Cd2MnTe3 (No. 44) (temperature: 300) was studied in Boltzmann equation in the hybrid HSE06, where its mean width of the phonons, as a share of their frequency, in HSE06 at 300 K equals 1.6 % and its share of the lattice thermal conductivity that is tunnelling between modes at 300 K by the Boltzmann equation in HSE06 equals 1.14 %.